Simulation summary

- MoO₂(NH₂)/β-Mo₂N(001) (mixed Mo/N termination): rev-vdW-DF2 q_Bader(ads) -1.01 e, work function shift on adsorption at 1 adsorbate per 1.08 nm² -0.12 eV, maximum harmonic vibrational wavenumber of the adsorbate 3431 cm⁻¹
- Cu3Au-type Pt₃Ti: r²SCAN + Boltzmann transport with electron-phonon scattering (remark: this method missed its lab check on Hall coefficients for a constant mean free path) ordinary low-field Hall coefficient RH at 295 K (negative for electrons) 30.5 ×10⁻¹⁰ m³/C, μ_Hall (T = 295 K, e-ph scattering only) 220 cm²/Vs
- N₂ interstitial in melt-quenched amorphous InGaZnO₄ (quench rate: 270 K/ps), vs. gas-phase N₂, Fermi level set to the CB edge, site by a void, relaxed structure for q = 0: N₂ molecule, zero metal coordination on each N: r2SCAN meta-GGA (remark: a learned potential made the glass; not checked against measurements; without dispersion; one site in one model) ΔEf (charge 0) 0.77 eV
- CH₃O overlayer on RhAl(110) with both Al and Rh exposed, in-plane cell area 1.01 nm²: rev-vdW-DF2 (remark: the surface itself rearranges; may be far too high, as forms that rebuild the surface were set aside) surface work function at 11.9 adsorbates/nm² 3.53 eV, layer-averaged Bader charge of the adsorbates at a surface density of 11.9 nm⁻² -0.83 e
- α-quartz SiO2(0001) with 9.7 F per nm², etch step (*O)SiF3 + COF2(g) → *OCOF + SiF4(g) (COF2 breaking the last Si-O back bond; once the site has reacted with 1 HF), 1.44 nm² cell: rev-vdW-DF2//r²SCAN+rVV10 (remark: not checked against measurements) reactant adsorption energy (negative if bound) -0.22 eV, energy of the separated products relative to the separated reactants -0.28 eV, ΔE (separated reactants → adsorbed products) -0.48 eV, desorption energy E_des of the volatile product 0.20 eV
- gas-phase dissociative electron attachment e⁻ + CuCl(CNMe) → Cu(CNMe) + Cl⁻, CNMe: methyl isocyanide: B2GP-PLYP-D3(BJ)//ωB97X-D3(BJ) (remark: not checked against measurements) Eth (thermochemical, 0 K) 1.78 eV
- second transition state in the aqueous cleavage of the Si-O bond of SiH2(OH)-OSiH3 (a cluster model of hydrogen silsesquioxane) by OH⁻, 3 further explicit waters, etchant at 1 mol/L, associative path; at this point: Si-O breaks: B3LYP-D4/C-PCM Si–O distance to the leaving group 2.397 Å, imaginary-mode frequency νi (magnitude) 103 cm⁻¹
- alpha-alumina [R3̄c], carbon at the aluminum position adjacent to a native oxygen interstitial, charge state +1, C1 symmetry: PBEsol at r²SCAN's lattice interatomic distance d_C–O from the defect C, averaged over 4 adjacent O atoms 1.407 Å, length of the 2nd shortest O–C bond at the defect center 1.405 Å
- gaseous bis(1-dimethylamino-2-methyl-2-propoxo)nickel (Ni(dmamp)2), N atom (bonded to 3 C and Ni; one of 2 alike), isolated molecule: r²SCAN+rVV10 smallest bond length d(N–C) 1.48 Å, longest N–C bond length 1.50 Å, length of the N–Ni bond 1.92 Å
- zinc-blende SiGe [F-43m], Re on Si's site, an ordered alloy, net spin 1 μB at charge 0 and 0 μB at charge -1: DD-r²SCAN offset ΔQ of the potential energy curve minima for charge states 0 and -1 0.75 amu^½ Å, max. atomic displacement, 0/-1 0.03 Å
- WSe₂ (2H, freestanding monolayer, 2% biaxial compression) with Re in place of one W atom: r²SCAN+rVV10 stable charge state at midgap Fermi level 1 e
- gaseous SiCl3(OSiH3), name: trichloro(siloxy)silane: binary-encounter-Bethe (BEB) theory on Hartree-Fock orbitals with an ωB97M-V threshold (remark: not checked against measurements) ionization rate constant Kiz for Maxwellian electrons at Te = 2 eV 1.6e-16 m³/s, ionization rate constant Kiz for Maxwellian electrons at Te = 3 eV 1.9e-15 m³/s, ionization rate constant Kiz for Maxwellian electrons at Te = 5 eV 1.6e-14 m³/s, ionization rate constant Kiz for Maxwellian electrons at Te = 10 eV 1e-13 m³/s
- aqueous conversion of [Y(C2H4NO2)(H2O)6]²⁺ (dodecahedral, singlet, ligand bound by 1 amine N and 1 carboxyl O) to [Y(C2H5NO2)(OH)(H2O)7]²⁺ (capped square antiprismatic, singlet, ligand bound by 1 carboxyl O, protonated at amine N), balanced by liquid water; ligand, in any protonation state: glycinate: LC-ωPBE-D3(BJ)/SMD//B3LYP-D4 with no outer waters (remark: not checked against measurements) standard Gibbs free energy change at 25 °C 41.5 kJ/mol
- tetragonal Os₂LuSi₂ [I4/mmm], r2SCAN-relaxed structure: HSE06 + Boltzmann transport with a constant mean free path (remark: the same calculation in r2SCAN missed its lab check) single-band carrier concentration at 295 K from the absolute value of the mean RH 2.97 ×10²² cm⁻³, Hall mobility per nm of mean free path at 295 K 1.63 cm²/Vs
- gaseous WEtCl5, name: pentachloro(ethyl)tungsten: ωB97M-V without VV10//ωB97X-D3(BJ) electric dipole moment 2.42 D
- single Mg atom on S-deficient freestanding monolayer 1H-TaS₂, one S atom removed from the top surface, at its adsorption site for approach from above, sheet supercell of 47 atoms: rev-vdW-DF2 E_vac − EF on the atom's side 5.41 eV
- wurtzite Al₀.₆₇Sc₀.₃₃N containing 16.7 at.% boron relative to total cations, (0001) film, εxx = εyy = +1%, single SQS cell (Al₂₄Sc₁₆B₈N₄₈): DFT-LDA (remark: the same calculation in r2SCAN+rVV10 missed its lab check) ordinary component of the high-frequency dielectric tensor, E ⊥ c 5.79, ε∞ (E ∥ c) 5.97
- dissociation of adsorbed HF into adsorbed F and H on Si-terminated NiSi₂(111): RPBE//rev-vdW-DF2 (remark: not checked against measurements) ΔE_rxn (species adsorbed separately) -1.49 eV
- solid Ga(CH2tBu)(acac)(Me) (CH2tBu has SMILES CC(C)(C)[CH2-]), molecular crystal, space group P21/c, 4 formula units per primitive cell, hypothetical packing copied from the In analogue: PBE0-D4//rev-vdW-DF2 (remark: the same calculation in rev-vdW-DF2 missed its lab check on differences between like compounds) electronic energy change on sublimation (no vibrational terms) 82.2 kJ/mol, sublimation enthalpy at 298 K, estimated as the static lattice energy magnitude minus 2RT 77.3 kJ/mol, D4 dispersion correction to the static sublimation energy 94.7 kJ/mol
- BH2Cl adsorbed on Co(0001): r²SCAN+rVV10//rev-vdW-DF2 (remark: the same calculation in rev-vdW-DF2 missed its lab check) adsorption energy (negative values indicate binding) -2.19 eV, E_form (ref. BH₃(g), HCl(g), H₂(g)) -3.14 eV
- gas-phase reaction CoCl2 → CoCl + Cl: a collision-limit estimate on PBE0-D3(BJ) with Lindemann falloff (remark: not checked against measurements) decadic logarithm of the maximum rate coefficient in s⁻¹ at 300 °C in 100 Pa of N₂ -26.6
- tetragonal LaSi₂ (lanthanum disilicide) [I4₁/amd], chlorine interstitial: RPBE + defect scattering theory (remark: not checked against measurements) orientationally averaged specific residual resistivity (dilute limit) 22.5 μΩ cm per at.%
- gas-phase reaction cyclo[C(CH2)CHCHCHCH] → cyclo[C(CH2)CHCCHCH] + H: ωB97M(2)//PBE0-D3(BJ) (remark: not checked against measurements) ΔH_298K of reaction 489.8 kJ/mol
- gaseous ReMe3, name: trimethylrhenium: ωB97M-V//ωB97X-D3(BJ) Eel(quintet) − Eel(triplet) 0.40 eV